DFT results

| Compound | System | Theory | B-N bond distance (bond that forms during the reaction) [Å] | MBO of the B–N bond that forms in the reaction |
|---|---|---|---|---|
| the transition state of the gas-phase ligand exchange Ta(N(CH3)2)5 + BH3 → TaH(N(CH3)2)4 + BH2N(CH3)2 | singlet path, step 2 of 2 | ωB97X-D3(BJ) | 1.42 | 1.26 |